| crystal | space group | method | result |
|---|---|---|---|
| MnV$_{72}$Ge$_{23}$N$_{24}$ | Fmm2, No. 42 | DFT-PBEsol | formation energy -0.8 eV atom⁻¹ |
| OsSi$_{2}$ | Cmce, No. 64 | r²SCAN+rVV10 | shear modulus 137 GPa; Young's modulus E 341 GPa |